Computed values

| Formula | Space group | System | Method | Remark | Computed band gap [eV] | experiment |
|---|---|---|---|---|---|---|
| WVO4 | Pbcn | - | r2SCAN | not the ground state | 0.00 | - |
| (11-20)-oriented LaTlSeTe surface | R3m | 11.2-Å-thick slab | LDA | - | 1.15 | - |
| Ca2MgAsBi | Cmc2_1 | - | r2SCAN | - | 1.23 | - |
| (100)-oriented Ni2SnSb surface | Pbcm | 7.9-Å-thick slab | r2SCAN | - | 0.00 | - |
| Rh7Si | Pmm2 | - | r2SCAN+rVV10 | - | 0.00 | - |
| CaIrInGa2Al | Pmma | (001) surface, 14.2 Å film | HSE06 | - | 0.00 | - |
| (010)-oriented BaCo2Ga5 surface | Immm | 17.2-Å-thick slab | N12 | - | 0.00 | - |
| (001)-oriented Bi5Se8 surface | F-43m | 11.9-Å-thick slab | HISS | - | 0.00 | - |
| CaLa2Zn | Immm | - | r2SCAN | - | 0.00 | - |
| PbMgAsO4Cl | C2/c | - | HSE06 | - | 4.35 | - |
| Co4Pd3Pt3Ni2 | P1 | - | PBEsol | - | 0.00 | - |
| (110)-oriented Au4Al surface | I4/m | 10.2-Å-thick slab | r2SCAN+SOC | - | 0.00 | bulk Au4Al (cubic): band gap = 0 eV (metallic, no gap) |
| (10-10)-oriented Pt5Al surface | P-62m | 16.6-Å-thick slab | HSE06 | - | 0.00 | - |
| Hg2ZnS3 | Cmc21 | (010) surface, 3.5 Å film | r2SCAN+D3(BJ)+SOC | - | 1.69 | - |
| (11-20)-oriented YCuSi surface | P6_3/mmc | 4.1-Å-thick slab | HSE06 | - | 0.49 | - |
| ordered Cd0.75Hg0.25S0.5Se0.5 | R3m | - | r2SCAN+D4 | - | 0.61 | - |
| half-Heusler TaCoSn | - | - | HSE06 | - | 1.53 | - |
| CrMn2Co | P4/mmm | (110) surface, 6.0 Å film | PBEsol+DMFT | - | 0.00 | - |
| Sn3Cu2Ag | R-3c | - | HSEsol | - | 0.00 | - |
| (001)-oriented Co3Pt4Ni2 surface | C2/m | 15.0-Å-thick slab | HSE06 | - | 0.00 | - |
| (001)-oriented CsGaSe2 surface | C2/c | 11.3-Å-thick slab | r2SCAN+SOC | - | 2.80 | - |
| (010)-oriented Au2Zn3 surface | Fdd2 | 13.2-Å-thick slab | r2SCAN | - | 0.00 | - |
| RhAl2 | P-62m | - | MVS | - | 0.00 | - |
| (001)-oriented La2PtPd2 surface | Immm | 8.0-Å-thick slab | r2SCAN | - | 0.00 | - |
| (100)-oriented PbCdZn2Se4 surface | I-4 | 12.2-Å-thick slab | HSE06 | doubtful: the cells may differ in a second way, such as a distortion that only some of them made, so their differences needn't come from the stated change | 1.63 | - |
| Cs4Se2Te3S | P1 | - | HSE06 | - | 1.42 | - |
| Sn3Si3N8 | Cc | - | revPBE0 | - | 3.63 | - |
| SrAu3 | R-3m | - | HSE06 | - | 0.00 | - |
| (100)-oriented Ta2RuPt surface | I4/mmm | 6.1-Å-thick slab | HISS+SOC | - | 0.00 | - |
| RuZn2Si | - | thin film exposing the (10-10) face, thickness: approx. 10 Å, indexing: ordered cell, substitution: Co for outermost Ru | PBEsol | - | 0.00 | - |
| (001)-oriented YNi4Sn6 surface | I-42m | 9.3-Å-thick slab | r2SCAN+SOC | - | 0.00 | - |
| NaLiZnSe2 | C2/m | (110) surface, 7.6 Å film | TASK | - | 4.01 | - |